Computed values

Crystal & Symmetry & Case & Method & Energy of cleavage [J/m²] \\
\hline
HfSbS₄ & C2/m, No. 12 & two-dimensional crystal, 1 monolayer & rVV10 & 0.35 \\
SrBi₂O₄ & R-3m, No. 166 & two-dimensional crystal, 1 monolayer & rev-vdW-DF2 & 0.30 \\
6H-lead iodide & - & two-dimensional crystal, 3 ML & MACE-MPA-0+D3(BJ) (machine-learned potential) & 0.19 \\
Sn₃S₄Se₂ & C2/m, No. 12 & two-dimensional crystal, 1 monolayer & SevenNet-l3i5+D3(BJ) (machine-learned potential) & 0.33 \\
InSbSTe₂ & Pm, No. 6 & two-dimensional crystal, 2 ML & PET-MAD-S 1.6+D3(BJ) (machine-learned potential) & 0.40 \\
Mo2S3Te & P2/m & sheet, 2 layers & r²SCAN+D3(BJ) & 0.48 \\
Sn₃S₅Se & P31m, No. 157 & two-dimensional crystal, 2 ML & HSE06+D3 & 0.22 \\
InSnSe₃ & P-31m, No. 162 & two-dimensional crystal, 1 monolayer & rVV10 & 0.32 \\